At the B3LYP-D4/C-PCM with 12 explicit outer waters level, the monoanion [MoO2(C3H2O4)(C3H3O4)(H2O)]⁻ in water solution (octahedral, singlet, ligand bound by 3 carboxyl O, protonated at carboxyl O; ligand, in any protonation state: malonate) shows an average Mo–O(carboxyl) bond length of 2.030 Å, a mean distance from molybdenum to its oxo oxygen atoms of 1.707 Å, a mean molybdenum–oxygen distance for inner-sphere water ligands of 2.310 Å, a total number of HBs donated to the outer solvating waters of 1 and a nHB accepted from outer-shell waters of 7.